Computed values

Calculations on GaSc₃Si₂TeZr (Cmcm) (element: Sc) with r²SCAN yield a mean screening shift of Sc 2p3/2 of 0.09 eV.